Calculated properties

formula & method & shortest bond between an Nb atom of the adsorbate and an Nb atom of the surface [Å] & closest Nb(ads)–Si(surf) contact [Å] & closest N(ads)–Si(surf) contact [Å] & maximum Nb-N bond length within the adsorbate [Å] & maximum C-N bond length within the adsorbate [Å] \\
\hline
Nb(N(CH₃)₂)4* on Si-terminated NbSi₂(10-12) & rev-vdW-DF2 & 2.88 & 2.90 & 1.87 & 2.37 & 1.48 \\